Formula; Case; Theory; Remark; Shortest bond from adsorbate P to surface Mo [Å]; Longest Mo-P bond length within the adsorbate [Å]; Longest F-P bond length within the adsorbate [Å]; Mo-F bond length within the adsorbate [Å]
Mo(PF3)6 adsorbed on Mo(110) precovered with 4.6 H per nm²; 1.75 nm² cell; rev-vdW-DF2; a ligand is bound by another atom than usual; 2.30; 2.38; 1.68; 2.40